Simulation summary

[DFT-LDA] Ag2Tl (Cmcm): mean atomic volume = 19 Å³/atom
[r²SCAN] Cr2Pt2AgAu3 (Fmmm): bulk modulus B = 161 GPa
[PET-MAD-S 1.6 (machine-learned potential)] NbCu2CoAl2 (Pmma), uniaxial [010] strain of +1%: mean atomic volume = 13 Å³/atom
[EAM (force field)] FePt2Pd6 (C2/m), sheared by +3% between the [001] and [010] axes: strain energy = 3.513 meV/atom, σ_shear = 2.604 GPa